Calculated properties

Compound; Case; Method; Remark; Binding energy of occupied level 7 (counted from the highest, with levels of like energy grouped) [eV]; Binding energy of occupied level 8 (counted from the highest, with levels of like energy grouped) [eV]; Binding energy of occupied level 9 (counted from the highest, with levels of like energy grouped) [eV]; Binding energy of occupied level 10 (counted from the highest, with levels of like energy grouped) [eV]; Binding energy of occupied level 11 (counted from the highest, with levels of like energy grouped) [eV]; Binding energy of occupied level 12 (counted from the highest, with levels of like energy grouped) [eV]
gaseous WEtF5; name: ethylpentafluorotungsten; G0W0@ωB97X-D3(BJ)//ωB97X-D3(BJ); not checked against measurements; 15.6; 15.9; 16.2; 16.9; 17.4; 17.7